Simulation summary

* La4P3Sb (space group Cmmm), fixed Y4P3Sb cell: GGA-PBEsol lowest Γ-point phonon frequency excluding acoustic modes (imaginary reported as negative) 71.80 cm⁻¹
* Cu2GaAlTe4 (space group I-42m): r²SCAN lowest Γ-point phonon frequency excluding acoustic modes (imaginary reported as negative) 59.95 cm⁻¹, κ_l,avg (300 K) 12.10 W m-1 K-1, κ_lat ⊥ c at 300 K 12.93 W m-1 K-1, c-axis κ_lat at 300 K 10.44 W m-1 K-1, Tr(κ_L)/3 at 300 K with zero isotopic mass variance 12.42 W m-1 K-1
* Mg2AuN (space group R3m): GGA-PBEsol lowest Γ-point phonon frequency excluding acoustic modes (imaginary reported as negative) 81.93 cm⁻¹
* BaRh2GaAs (space group I4mm), -1% (100) biaxial strain: SevenNet-0 (machine-learned potential) lowest Γ-point phonon frequency excluding acoustic modes (imaginary reported as negative) 59.12 cm⁻¹